Co5 Fe7 Ni2 (P4/mmm), iron-site platinum (site 4 of 4), 14.3% Pt doping | WC | electronic DOS in a window of about ±0.4 eV centered on the Fermi energy 0.859 states/eV per atom | degree of spin polarisation around E_F -59.69 % | net magnetic moment of the simulation cell (spin only) 27.05 Bohr magnetons | largest atomic spin magnetic moment 2.782 Bohr magnetons
Ag2 Cu1 La4 Mg1 (C2/m) | r2SCAN+D4 | electronic DOS in a window of about ±0.4 eV centered on the Fermi energy 0.974 states/eV per atom
gallium(II) selenide (Fm3̄m) | r²SCAN (remark: doubtful) | electronic DOS in a window of about ±0.4 eV centered on the Fermi energy 0.346 states/eV per atom
Mg1 Ni2 Si2 (I4/mmm) | LDA | electronic DOS in a window of about ±0.4 eV centered on the Fermi energy 0.476 states/eV per atom
Mg1 P2 Pd5 Sr1 (P4/mmm) | LAK | electronic DOS in a window of about ±0.4 eV centered on the Fermi energy 0.304 states/eV per atom
Ba2 P2 Sc1 (C2/c), phosphorus-site arsenic, site fraction 1/12 | MS0 | electronic DOS in a window of about ±0.4 eV centered on the Fermi energy 0.594 states/eV per atom
Co2 Fe1 Hf3 (P3̄m1), neutral cobalt vacancy defect (site 3 of 3), calculated in a cell of 36 atoms | r2SCAN+rVV10 | electronic DOS in a window of about ±0.4 eV centered on the Fermi energy 0.475 states/eV per atom | degree of spin polarisation around E_F 41.07 % | net magnetic moment of the simulation cell (spin only) 10.68 Bohr magnetons | largest atomic spin magnetic moment 1.296 Bohr magnetons
HfZrTi2N4 (R-3m), O substituting for N (next to 3 Hf and 3 Ti), 25% O | MVS | electronic DOS in a window of about ±0.4 eV centered on the Fermi energy 0.393 states/eV per atom